Computed values

HSE06-D3(BJ)//r²SCAN+rVV10 with a ωB97M-V cluster correction predicts that the etch step (*O)SiF3 + HF(g) + NH3(g) → *OH + NH3(g) + SiF4(g) (HF breaking the last Si-O back bond, with NH3 as the proton's relay; once the site has reacted with 2 HF) on amorphous SiO2 with 4.1 F per nm² (at the Si that starts bonded to F at 1.56, F at 1.57, F at 1.57 and O at 1.60 Å, whose 1.60 Å bond breaks, 1.45 nm² cell) (remark: not checked against measurements; a proton is already shared or passed in the adsorbed state; one patch of a glass that a learned potential made; one site of one small amorphous model; the surface is metastable, as it has a lower form) has an energy change on co-adsorbing the two unreacted molecules (negative means bound) of -1.34 eV. rev-vdW-DF2//r²SCAN+rVV10 gives the etch step (*N)2(*NH)Si(OH) + H2O(g) + H2O(g) → (*N)(*NH)Si(OH)2 + *NH + H2O(g) (H2O breaking the Si-N back bond (to *N), with a second H2O as the proton's relay) on β-Si3N4(0001) with OH and NH coverages of 6.0 and 6.0 nm⁻² (supercell cross-section 1.50 nm²) (remark: not checked against measurements; the surface is metastable, as it has a lower form) an energy change on co-adsorbing the two unreacted molecules (negative means bound) of -1.14 eV, an energy of reaction for infinitely separated reactants and products of 0.65 eV, a net energy change from separated reactants to separated products at the best site located of 0.07 eV and a reaction energy from separated reactants to adsorbed products of 0.22 eV.